Q: What does r²SCAN give for the (01-15) face of HfZrAl2C2N2 [R-3m]?
A: The surface energy σ is 1.89 J m-2.

Q: What does r²SCAN+rVV10 give for the (010) face of La3RhC4 [Immm]?
A: The surface energy σ is 0.95 J m-2.

Q: What does r²SCAN give for the (11-26) surface of GaAlSb2 [R3m]?
A: The surface energy σ is 0.70 J m-2.

Task: estimate the r²SCAN result for the (10-14) face of Hf2TaW3 [R-3m].
Answer: surface energy σ 3.09 J m-2